Calculated properties

According to AM05, a neutral Ga vacancy (next to 4 As) in In2Ga2As3Sb (Pmm2) (32-atom cell, from the pure elements) (remark: doubtful: it includes the strain energy of another functional's geometry) has a formation energy E_f of 2.5 eV.
According to SCAN+rVV10, a neutral Va_F center (1-fold site) in F5 Pd1 Tl2 (P4/mmm) (32-atom host supercell, chemical potentials taken from the elemental phases) (remark: doubtful: it includes the strain energy of another functional's geometry) has a formation energy E_f of 3.1 eV.